Simulation summary

formula	symmetry	case	functional	remark	defect formation energy [eV]
Th7Te12	P-6	neutral interstitial carbon atom (C_i), in the tellurium-rich limit, using a cell of 38 atoms	HSE06	doubtful: it includes the strain energy of another functional's geometry	0.4
SrGa4O7	Pmn2_1	neutral gallium vacancy (V_Ga) (site 1 of 2), 48-atom cell, μ_i = μ_i(pure element)	LDA	doubtful: it includes the strain energy of another functional's geometry	8.4
MgAgP	F-43m	neutral magnesium vacancy (V_Mg), 24-atom cell, μ_i = μ_i(pure element)	PBEsol	doubtful	1.9
RhCuAl2	Fm-3m	neutral aluminum vacancy (V_Al), 32-atom cell, μ_i = μ_i(pure element)	r2SCAN+SOC	doubtful	1.8
Ti2Sn3S6Se4	P3m1	neutral selenium-on-sulfur antisite (Se_S) (site 4 of 6), 45-atom cell, μ_i = μ_i(pure element)	r2SCAN+D3(BJ)	-	0.3
Ir2NiCu2Al3	Cmm2	neutral interstitial nitrogen atom (N_i), 32-atom cell, μ_i = μ_i(pure element)	SevenNet-l3i5 (machine-learned potential)	-	1.2
Y3IrAl3SnGe	P3	neutral aluminum vacancy (V_Al), 27-atom cell, μ_i = μ_i(pure element)	PET-MAD-S 1.6 (machine-learned potential)	-	1.8
BaScAuS3	P2_1/m	neutral gold vacancy (V_Au), 48-atom cell, μ_i = μ_i(pure element)	N12	doubtful: it includes the strain energy of another functional's geometry	-0.3
Sc2In3Ga3N8	P3m1	neutral In vacancy (site 3 of 3), 48-atom cell, from the pure elements	HSE06	-	6.6
MgAg2TiSe4	I-4	neutral selenium vacancy (V_Se), 32-atom cell, μ_i = μ_i(pure element)	MACE-MPA-0+D3(BJ) (machine-learned potential)	-	2.7
V5Ru6Si	Cmmm	neutral V vacancy (next to 8 Ru and 6 V), 36-atom cell, from the pure elements	LDA	doubtful: it includes the strain energy of another functional's geometry	1.9
MnSnSb2O8	Cmmm	neutral oxygen vacancy (V_O) (next to 1 Mn, 1 Sb and 1 Sn), 24-atom cell, μ_i = μ_i(pure element)	HSE06	not the ground state; doubtful: it includes the strain energy of another functional's geometry	3.4
Hf3Zr3In	P63/m	neutral Hf vacancy, 28-atom cell, from the pure elements	MS-PBEl	doubtful: it includes the strain energy of another functional's geometry	2.2
Mo6PtNi	P4/mmm	neutral molybdenum-on-platinum antisite (Mo_Pt), 32-atom cell, μ_i = μ_i(pure element)	r2SCAN	-	2.4
In2S5	Cc	neutral interstitial sulfur (S_i), in the indium-rich limit, using a cell of 28 atoms	r2SCAN	-	2.2
UPS	P4/nmm	neutral sulfur vacancy (V_S), 24-atom cell, μ_i = μ_i(pure element)	SevenNet-l3i5 (machine-learned potential)	-	4.1
Co2AuTe4	I4_1/amd	neutral interstitial oxygen atom (O_i), 28-atom cell, μ_i = μ_i(pure element)	r2SCAN	-	-0.5
In8P3Sb5	R3m	neutral indium vacancy (V_In) (site 8 of 8), 48-atom cell, μ_i = μ_i(pure element)	PET-OMAD-S (machine-learned potential)	-	2.3
BaSrSi	F-43m	neutral silicon vacancy (V_Si), 24-atom cell, μ_i = μ_i(pure element)	LDA	doubtful	2.0
TaNbP2	C2	neutral phosphorus vacancy (V_P) (site 3 of 4), 36-atom cell, μ_i = μ_i(pure element)	r2SCAN	doubtful	4.3
Al2CO	I-42d	neutral interstitial helium atom (He_i), 32-atom cell, μ_i = μ_i(pure element)	SCAN	doubtful: it includes the strain energy of another functional's geometry	2.3
Ba3AlN3	P6_3/m	neutral barium vacancy (V_Ba), 42-atom cell, μ_i = μ_i(pure element)	vdW-DF-cx	doubtful: it includes the strain energy of another functional's geometry	4.9
Zr2Ni3Sn2	R3m	neutral tin vacancy (V_Sn) (7-fold site), 28-atom cell, μ_i = μ_i(pure element)	HSE06	doubtful: it includes the strain energy of another functional's geometry	3.2
AgGa3Al	P6_3mc	neutral gallium vacancy (V_Ga) (next to 3 Al and 9 Ga), 40-atom cell, μ_i = μ_i(pure element)	r2SCAN	doubtful	0.1